crystal, symmetry, case, method, remark, result
SrBi2O4, "C2/m, monoclinic", "neutral O monovacancy, 4i site at (0.21, 0, 0.85), O-rich conditions", r²SCAN+rVV10, -, formation energy before geometry optimization 4.08 eV; change in total magnetization 0.0 μB
ThNI (thorium nitride iodide), "P4/nmm, tetragonal", O atom occupying a N lattice site, r²SCAN+rVV10 with HSE06 band edges, -, charge-state transition level (+/0) referenced to the VBM 3.67 eV; charge-state transition level (+/0) under the CBM 0.04 eV
CdZnSe2, "P-4m2, tetragonal", "Se-on-Zn antisite defect, at the defect's most favorable μ limit", r²SCAN+rVV10 with HSE06 band edges, further charges may be stable, defect formation energy E^f for a mid-gap Fermi level 1.48 eV
ferroelectric orthorhombic hafnia, -, Na atom occupying a Hf lattice site, DD-RSH-CAM, further charges may be stable, charge-state transition level (+/0) referenced to the VBM 1.56 eV; charge-state transition level (+/0) under the CBM 5.63 eV; charge-state transition level (0/−) referenced to the VBM 1.82 eV; charge-state transition level (0/−) under the CBM 5.36 eV; charge-state transition level (−/3−) referenced to the VBM 2.22 eV; charge-state transition level (−/3−) under the CBM 4.97 eV
fluorite calcium fluoride, -, "F_i diffusion, ion charge: -1, path: the easiest", r²SCAN on a learned potential's paths, -, diffusion energy barrier 0.60 eV
Y2Mo3O12 (yttrium molybdate), "P-421m, tetragonal", "Co atom occupying a Mo lattice site, site multiplicity 4, Wyckoff letter e, coordinates 0.21 0.71 0.64", r²SCAN with HSE06 band edges, -, "spectral width of the emission at room temperature (e⁻ capture, initial q = 0) 0.71 eV"
Ge3SiO8, "P3221, trigonal", Al atom occupying a Si lattice site, DFT-HSE06, further charges may be stable, charge-state transition level (0/−) referenced to the VBM 1.47 eV; charge-state transition level (0/−) under the CBM 4.48 eV
orpiment (As2S3), P21/c, "S on As's site, site 4e at 0.1 0.31 0.23", DD-RSH-CAM, further charges may be stable, charge-state transition level (+/−) referenced to the VBM 1.55 eV; charge-state transition level (+/−) under the CBM 1.48 eV
L12-ordered Mn3Ir (110) surface, -, terminated by half a plane of MnIr over 2 Mn, DFT-r2SCAN, -, scalar surface stress ½ Tr f (positive if tensile) 1.4 N/m
Mg(OH)F, Pnma, "(101) surface, ending in H over F", DFT-r2SCAN, -, displacement of surface hydrogen atoms away from the middle of the slab -0.12 angstrom
KNa2CuO2 (110) surface, "I4mm, tetragonal", "terminated by half a plane of Na over KCuO2, from the bulk band edges", DFT-HSE06, -, ionization potential 2.6 eV
RbLiF2 (110) surface, "C2/c, monoclinic", terminated by LiF over RbF, DFT-r2SCAN, -, displacement of surface fluorine atoms away from the middle of the slab 0.14 angstrom; displacement of surface lithium atoms away from the middle of the slab -0.25 angstrom